crystal  system  functional  remark  result
wurtzite-type ZnO with lithium substituted on 8.33% and yttrium on 8.33% of the cation sites  0 GPa, Zn40Li4Y4O48 quasirandom supercell, single configuration, one polar domain  LDA  not checked against measurements  elastic constant C11 184 GPa; elastic constant C12 116 GPa; elastic constant C13 104 GPa; elastic constant C33 173 GPa; elastic constant C44 33 GPa
layer-doped Pca21 ZrO2 (Al cation fraction 6.25%, adjacent cation planes parallel to the ab plane filled in succession, charge compensated by vacancies on 1.56% of the O sublattice)  cell and ions relaxed to zero stress, Zr30Al2O63 cell, single-domain state, 1 along the long axis, 3 along P measured from the fluorite phase  PBEsol  not checked against measurements  elastic constant C11 322 GPa; elastic constant C22 366 GPa; elastic constant C33 367 GPa; elastic constant C23 125 GPa; elastic constant C13 101 GPa; elastic constant C12 128 GPa
polar orthorhombic (Pca21) Hf0.5Zr0.5O2 with Ca on 6.25% of the cation sites and Ta on 12.5% of the cation sites  fully relaxed (zero stress), one Hf13Zr13Ta4Ca2O64 SQS realization, single ferroelectric domain, Voigt axes 1 ∥ long lattice vector and 3 ∥ P counted from fluorite  LDA  not checked against measurements  elastic constant C11 394 GPa; elastic constant C22 385 GPa; elastic constant C33 362 GPa; elastic constant C23 132 GPa; elastic constant C13 127 GPa; elastic constant C12 161 GPa
polar orthorhombic (Pca21) Hf0.5Zr0.5O2 with Ba on 6.25% of the cation sites and W on 6.25% of the cation sites  fully relaxed (zero stress), one Hf14Zr14Ba2W2O64 SQS realization, single ferroelectric domain, Voigt axes 1 ∥ long lattice vector and 3 ∥ P counted from fluorite  r2SCAN+rVV10  not checked against measurements  elastic constant C11 237 GPa; elastic constant C22 319 GPa; elastic constant C33 328 GPa; elastic constant C23 111 GPa; elastic constant C13 72 GPa; elastic constant C12 90 GPa
wurtzite AlN with Fe on 8.33% of the cation sites  stress-free, one quasi-random Al44Fe4N48 cell, single domain  HSE06  not checked against measurements  elastic constant C11 392 GPa; elastic constant C12 142 GPa; elastic constant C13 114 GPa; elastic constant C33 367 GPa; elastic constant C44 117 GPa
polar orthorhombic (Pca21) HfO2 with Ca on 3.12% of the cation sites and Ta on 6.25% of the cation sites  fully relaxed (zero stress), one Hf29Ta2CaO64 SQS realization, single ferroelectric domain, Voigt axes 1 ∥ long lattice vector and 3 ∥ P counted from fluorite  r2SCAN+rVV10  not checked against measurements  elastic constant C11 399 GPa; elastic constant C22 409 GPa; elastic constant C33 396 GPa; elastic constant C23 132 GPa; elastic constant C13 117 GPa; elastic constant C12 154 GPa
polar orthorhombic (Pca21) HfO2 with Sr on 6.25% of the cation sites and W on 6.25% of the cation sites  fully relaxed (zero stress), one Hf28Sr2W2O64 SQS realization, single ferroelectric domain, Voigt axes 1 ∥ long lattice vector and 3 ∥ P counted from fluorite  r2SCAN+rVV10  not checked against measurements  elastic constant C11 345 GPa; elastic constant C22 382 GPa; elastic constant C33 369 GPa; elastic constant C23 127 GPa; elastic constant C13 105 GPa; elastic constant C12 135 GPa
polar orthorhombic (Pca21) Hf0.5Zr0.5O2 with La on 6.25% of the cation sites and Ta on 6.25% of the cation sites  single-domain (001) epitaxial film at +2% in-plane biaxial strain, single Hf14Zr14La2Ta2O64 SQS, 1 ∥ long axis, 3 ∥ polarization defined relative to the fluorite phase  PBEsol  not checked against measurements  elastic constant C11 191 GPa; elastic constant C22 335 GPa; elastic constant C33 323 GPa; elastic constant C23 104 GPa; elastic constant C13 57 GPa; elastic constant C12 57 GPa